First-principles data

1. CaSb2O4 (P2_1/m, monoclinic): DFT-r2SCAN density 4.82 g/cm³
2. ScTaFe2 (Fm-3m, cubic): DFT-r2SCAN net moment 0.00 μB/atom
3. ordered Mg0.5Hg0.5SiP2 (I-4, tetragonal): DD-RSH-CAM with spin-orbit coupling calculated band gap 2.22 eV
4. KTa(BO3)2 (Pa-3): DFT-r2SCAN calculated band gap 4.22 eV
5. B9C2N9 (Pm, monoclinic): r²SCAN+rVV10 calculated band gap 0.45 eV
6. Fe3PdN (Pm-3m): DFT-r2SCAN largest atomic moment 2.70 μB, magnetisation 1.80 T, size of the spin polarisation at Fermi level 80 %, lead of parallel spins over the best other order 115 meV per magnetic atom
7. Hf3Sb2N2 (R-3m, rhombohedral): a learned potential height above the crystal of the lowest other structure that a search finds, as a learned potential, and not DFT, relaxes both -16 meV per atom
8. orthorhombic PdS2, scheme: MBD-FI, parts: layers: HSE06+TS (on r²SCAN+rVV10's structures) exfoliation energy in HSE06+TS 20.3 meV/Å²
9. CsBa6Zr7O21 (P2/m, monoclinic): DFT-r2SCAN volume 15.0 Å³/atom
10. Zn16PbSn7Si8P32 (P-4, tetragonal): r²SCANh calculated band gap with spin-orbit coupling 1.70 eV, density 4.13 g/cm³, energy above competing phases 20 meV/atom
11. CaSnGeO5 (C2/c, monoclinic), put: donor, on: anion, density: 20, kelvin: 300, level: hse06-edges, depth: 0.03: py-sc-fermi, on r²SCAN's energies with HSE06's band edges (remark: with a chosen level of 0.03 eV) log10 of the free electrons per cm³ at 300 K 14.4, Fermi level at 300 K, below the conduction-band bottom 0.26 eV
12. NaBC7 (Pmm2, orthorhombic): DFT-r2SCAN flatness of the equilibrium shape 6.45, share of the equilibrium shape on its main form of face 67 %, mean surface energy of the equilibrium shape 0.94 J/m², formation energy of a 5 nm particle 0.055 eV per atom